{"formula": "tetragonal Au5InAl4", "sg": "P4/mmm", "xc": "r2SCAN+SOC", "density of states within about 0.2 eV of the Fermi level [states/eV per atom]": 0.303}
{"formula": "monoclinic Ti4C3", "sg": "C2/m", "case": "on the lattice of V4C3", "xc": "r2SCAN+SOC", "density of states within about 0.2 eV of the Fermi level [states/eV per atom]": 0.292}
{"formula": "trigonal Hf2MoSiC4", "sg": "P3m1", "case": "+2.25% uniaxial strain along [1-100]", "xc": "HSE06", "density of states within about 0.2 eV of the Fermi level [states/eV per atom]": 0.193, "energy relative to the unstrained cell [meV/atom]": 3.657, "uniaxial stress, positive in tension [GPa]": 4.134}
{"formula": "1T-TiSe2", "sg": "P-3m1", "case": "-2.4% uniaxial strain along [1-100]", "xc": "vdW-DF3-opt1", "density of states within about 0.2 eV of the Fermi level [states/eV per atom]": 0.333, "mean Fermi velocity [10⁵ m/s]": 4.084, "energy relative to the unstrained cell [meV/atom]": 4.165, "uniaxial stress, positive in tension [GPa]": -2.557}